Simulation summary

| formula | space group | system | method | remark | result |
|---|---|---|---|---|---|
| Na2SiSe3 | Cmc21 | - | r2SCAN | - | harmonic mean of the directional hole effective masses 1.051 m_e |
| TlInB2O6 | R-3 | (11-20) plane strained biaxially by -1% | PBEsol | - | harmonic mean of the directional hole effective masses 1.375 m_e; total energy per atom referenced to zero strain 1.706 meV per atom; mean in-plane stress σ_∥ (positive = tensile) -2.290 GPa |
| HfTiFe3Sb2 | R3m | - | LDA (VWN) | - | harmonic mean of the directional hole effective masses 0.601 m_e |
| C6H4ClNO | P21 | - | mTASK | doubtful | harmonic mean of the directional hole effective masses 3.974 m_e |
| La2In2SeS5 | Cm | - | rev-vdW-DF2 | - | harmonic mean of the directional hole effective masses 0.766 m_e |
| Ge2H2Cl4 | P21/c | - | LDA | - | harmonic mean of the directional hole effective masses 1.735 m_e |
| C56H62Ge2 | P-1 | - | rVV10 | doubtful | harmonic mean of the directional hole effective masses 0.892 m_e |
| As2S2Se | R3m | (0001) plane strained biaxially by -1% | LAK | - | harmonic mean of the directional hole effective masses 1.803 m_e |
| HfHgS2 | R-3m | - | r2SCAN | - | harmonic mean of the directional hole effective masses 0.853 m_e |
| Al3N2As | Cmc21 | +1.5% biaxial strain in the (001) plane | r2SCAN | - | harmonic mean of the directional hole effective masses 1.017 m_e; total energy per atom referenced to zero strain 5.865 meV per atom; mean in-plane stress σ_∥ (positive = tensile) 4.639 GPa |
| CaZnAsH | R-3m | - | r2SCAN | - | harmonic mean of the directional hole effective masses 0.243 m_e |
| B8P6SbAs | Amm2 | under uniaxial strain of -1.2% in the [001] direction | PBEsol | - | harmonic mean of the directional hole effective masses 0.294 m_e; total energy per atom referenced to zero strain 1.594 meV per atom; uniaxial stress σ (positive in tension) -3.320 GPa |